Within r2SCAN meta-GGA, the tetragonal WTc3(001) surface (P4_2/mmc) is found to have a surface energy of 2.98 J/m2.
Within r2SCAN meta-GGA, the orthorhombic TeO2(110) surface (Pbcn) is found to have a surface energy of 0.14 J/m2.
Within r2SCAN meta-GGA, the rhombohedral ZnBeSiO4(21-31) surface (R3) is found to have a surface energy of 1.28 J/m2.
the rhombohedral WTeSe(11-20) surface (R3m) was studied in r2SCAN+rVV10, where its surface energy equals 1.18 J/m2.
The (331) surface of HgCdTe2 (F-43m) was studied in r2SCAN+rVV10, where its surface energy equals 0.39 J/m2.
Within r2SCAN+rVV10, the monoclinic Te5S(110) surface (C2) is found to have a surface energy of 0.23 J/m2.
Within r2SCAN meta-GGA, the tetragonal BeSiB2P4(112) surface (I-4) (remark: may be polar) is found to have a surface energy of 1.72 J/m2.
the hexagonal RaZrS3(21-30) surface (P6_3/mmc) was studied in r2SCAN+rVV10, where its surface energy equals 0.52 J/m2.
the tetragonal AlTa8IO25(100) surface (I-4) was studied in r2SCAN meta-GGA, where its surface energy equals 1.01 J/m2.
The (111) surface of CaYFeO4 (Cmc21) was studied in r2SCAN+U, where its surface energy equals 1.19 J/m2.
The (110) surface of MgBe3Se4 (I-42m) was studied in r2SCAN+rVV10, where its surface energy equals 0.64 J/m2.
Within r2SCAN meta-GGA, the half-Heusler TiNiPb(100) surface (F-43m) (nonmagnetic calculation) (remark: may be polar) is found to have a surface energy of 1.85 J/m2.
The (010) surface of MnTiGeO5 (P-1) was studied in r2SCAN+U, where its surface energy equals 0.94 J/m2.
the tetragonal AgCu2TaTe4(001) surface (P-42m) was studied in r2SCAN+rVV10, where its surface energy equals 0.48 J/m2.
the trigonal ReRuOsB6(10-10) surface (P-3m1) was studied in r2SCAN meta-GGA, where its surface energy equals 2.80 J/m2.
The (10-12) surface of NdCu2BS4 (P3121) was studied in r2SCAN meta-GGA, where its surface energy equals 0.64 J/m2.
Within r2SCAN meta-GGA, the trigonal Li2Zn2Mo2O9(0001) surface (P-3c1) is found to have a surface energy of 0.54 J/m2.
the orthorhombic In4GaN5(010) surface (Cmc2_1) was studied in r2SCAN+rVV10, where its surface energy equals 1.68 J/m2.
The (0001) surface of Cd5Bi2 (R-3m) was studied in r2SCAN+D4, where its surface energy equals 0.24 J/m2.
Within r2SCAN meta-GGA, the (0001) surface of Sc2GaS4 (R-3m) is found to have a surface energy of 0.46 J/m2.
Within DFT (PBEsol), the tetragonal Sc2TiNb2In(001) surface (P4/mmm) is found to have a surface energy of 1.24 J/m2.
Within r2SCAN meta-GGA, the monoclinic RuP4(111) surface is found to have a surface energy of 1.18 J/m2.
Within DFT (PBEsol), the hexagonal YCuZn4(11-20) surface (P-6m2) is found to have a surface energy of 1.48 J/m2.
Within r2SCAN meta-GGA, the monoclinic NaAlSi8(CN2)6N8(100) surface (P2) (remark: may be polar) is found to have a surface energy of 1.38 J/m2.